Relaxed structures from a DFT study of Cr at the Σ5 (001) twist grain boundary in bcc Mo

They can include metastable forms and reference structures, such as a clean host or a free molecule. Learned potentials proposed many of the starting structures, and made any amorphous part.

A slab (CrMo163), relaxed in r2SCAN with the first 32 atoms held:
164
Lattice="9.9636 0 0 0 9.9636 0 0 0 38.3" pbc="T T F"
Mo 6.091 0.108 15.738
Mo 8.925 0.887 15.743
Mo 5.013 2.987 15.703
Mo 1.109 5.09 15.738
Mo 3.943 5.869 15.743
Mo 0.031 7.969 15.703
Mo 1.841 2.189 15.95
Mo 8.189 3.787 15.952
Mo 6.823 7.171 15.95
Mo 3.207 8.769 15.952
Mo 3.747 1.057 17.239
Mo 6.282 4.921 17.241
Mo 8.729 6.039 17.239
Mo 1.3 9.903 17.241
Mo 6.525 2.136 17.725
Mo 3.495 3.86 17.706
Mo 1.543 7.118 17.725
Mo 8.477 8.842 17.706
Mo 9.441 1.721 18.032
Mo 0.591 4.265 18.031
Mo 4.458 6.703 18.032
Mo 5.572 9.247 18.031
Mo 1.653 2.368 19.405
Mo 8.374 3.621 19.4
Mo 6.635 7.35 19.405
Mo 3.392 8.603 19.4
Mo 7.506 0.505 19.589
Mo 4.61 1.551 19.585
Mo 5.417 4.436 19.588
Mo 2.524 5.487 19.589
Mo 9.592 6.533 19.585
Mo 0.435 9.418 19.588
Mo 2.182 2.414 6.55
Mo 1.227 5.055 6.541
Mo 3.819 5.571 6.529
Mo 7.119 7.162 6.525
Mo 9.89 7.712 6.51
Mo 5.97 9.816 6.536
Mo 9.137 1.015 6.553
Mo 4.891 3.154 6.558
Mo 7.867 3.905 6.555
Mo 3.022 9.059 6.57
Mo 1.039 0.015 7.914
Mo 4.001 0.995 7.937
Mo 7.024 1.978 7.91
Mo 0.043 2.98 7.93
Mo 8.978 5.943 7.948
Mo 5.002 7.981 7.915
Mo 8.028 8.999 7.927
Mo 6.012 4.976 7.952
Mo 2.037 6.993 7.953
Cr 3.02 3.984 8.092
Mo 6.005 0.001 9.545
Mo 2.031 2.007 9.546
Mo 5.012 2.991 9.542
Mo 1.033 4.98 9.543
Mo 4.017 5.973 9.536
Mo 7.009 6.979 9.548
Mo 0.039 7.973 9.527
Mo 9.006 0.995 9.562
Mo 7.999 3.968 9.567
Mo 3.022 8.975 9.572
Mo 4.017 0.997 11.112
Mo 7.012 1.997 11.093
Mo 0.033 2.985 11.096
Mo 3.027 3.988 11.107
Mo 6.016 4.988 11.111
Mo 8.989 5.97 11.11
Mo 2.025 6.98 11.098
Mo 5.009 7.973 11.088
Mo 8.008 8.966 11.092
Mo 1.038 9.963 11.102
Mo 6.009 0.009 12.673
Mo 9 0.988 12.68
Mo 2.016 1.996 12.719
Mo 5.015 2.992 12.666
Mo 8.013 3.979 12.721
Mo 1.027 4.992 12.675
Mo 4.019 5.97 12.675
Mo 6.998 6.98 12.716
Mo 0.033 7.972 12.658
Mo 3.034 8.964 12.723
Mo 7.008 2.011 14.229
Mo 0.034 2.989 14.222
Mo 3.026 3.965 14.233
Mo 2.023 6.993 14.229
Mo 5.016 7.972 14.219
Mo 8.008 8.946 14.23
Mo 1.072 0.007 14.258
Mo 3.979 0.987 14.259
Mo 6.052 4.989 14.26
Mo 8.959 5.97 14.261
Mo 2.522 0.504 21.051
Mo 9.501 1.537 21.054
Mo 6.526 2.494 21.066
Mo 3.499 3.496 21.064
Mo 0.528 4.455 21.054
Mo 7.504 5.486 21.051
Mo 4.519 6.518 21.054
Mo 1.544 7.475 21.066
Mo 8.481 8.478 21.064
Mo 5.51 9.437 21.055
Mo 1.528 2.488 22.621
Mo 8.499 3.503 22.622
Mo 6.51 7.47 22.621
Mo 3.517 8.485 22.622
Mo 7.503 0.505 22.658
Mo 4.517 1.502 22.659
Mo 5.509 4.49 22.658
Mo 2.521 5.487 22.658
Mo 9.499 6.484 22.658
Mo 0.527 9.472 22.658
Mo 2.521 0.503 24.197
Mo 9.496 1.506 24.197
Mo 6.511 2.498 24.196
Mo 3.517 3.491 24.203
Mo 0.531 4.49 24.196
Mo 7.503 5.484 24.197
Mo 4.514 6.488 24.196
Mo 1.529 7.479 24.196
Mo 8.499 8.473 24.203
Mo 5.513 9.472 24.196
Mo 7.501 0.508 25.804
Mo 4.522 1.503 25.803
Mo 1.528 2.497 25.782
Mo 8.497 3.492 25.796
Mo 5.511 4.489 25.802
Mo 2.52 5.49 25.804
Mo 9.503 6.484 25.803
Mo 6.509 7.479 25.782
Mo 3.515 8.474 25.796
Mo 0.529 9.47 25.803
Mo 2.521 0.495 27.345
Mo 9.486 1.502 27.342
Mo 6.508 2.498 27.317
Mo 3.529 3.493 27.345
Mo 0.53 4.501 27.341
Mo 7.503 5.477 27.344
Mo 4.505 6.484 27.342
Mo 1.527 7.479 27.317
Mo 8.511 8.475 27.345
Mo 5.511 9.483 27.341
Mo 1.526 2.496 28.899
Mo 6.508 7.478 28.899
Mo 7.484 0.514 28.982
Mo 4.524 1.522 28.984
Mo 8.492 3.475 28.983
Mo 5.531 4.481 28.982
Mo 2.502 5.496 28.982
Mo 9.506 6.504 28.984
Mo 3.51 8.457 28.983
Mo 0.549 9.463 28.982
Mo 6.509 2.5 30.324
Mo 1.527 7.481 30.324
Mo 2.535 0.635 30.422
Mo 9.626 1.488 30.421
Mo 3.388 3.509 30.424
Mo 0.515 4.361 30.42
Mo 7.516 5.617 30.422
Mo 4.644 6.47 30.421
Mo 8.369 8.491 30.424
Mo 5.497 9.343 30.42
Mo 1.525 2.5 31.806
Mo 6.507 7.481 31.806
